{"compound": "reaction Ru(C6H6)(tmm)* → Ru(C6H6)* + tmm* on Ru(0001) precovered with 3.1 tmm per nm²", "system": "1.59 nm² cell, tmm: trimethylenemethane", "method": "rev-vdW-DF2", "remark": "this method missed its lab check on clean surfaces' barriers; the clean surface's value is doubtful; only an estimate, as no saddle converged; it binds differently on the clean surface", "coverage-induced shift of the transition-state energy from its clean-surface value, both relative to the gas phase [eV]": 5.88}
{"compound": "dissociation of adsorbed (CH3)3CNH2 into adsorbed (CH3)3CNH and H on CO-precovered Mo(110) (10.7 CO per nm²)", "system": "lateral cell area: 1.12 nm²", "method": "r2SCAN+rVV10//rev-vdW-DF2", "remark": "the same calculation in rev-vdW-DF2 missed its lab check on clean surfaces' barriers; it binds differently on the clean surface", "coverage-induced shift of the transition-state energy from its clean-surface value, both relative to the gas phase [eV]": 1.33}
{"compound": "the reaction H2O2* → OOH* + H* on Ir(111) precovered with 1.9 (MeCp) per nm²", "system": "1.61 nm² cell", "method": "optB88-vdW//rev-vdW-DF2", "remark": "the same calculation in rev-vdW-DF2 missed its lab check on clean surfaces' barriers; the clean surface's cell may differ in width", "coverage-induced shift of the transition-state energy from its clean-surface value, both relative to the gas phase [eV]": -0.22}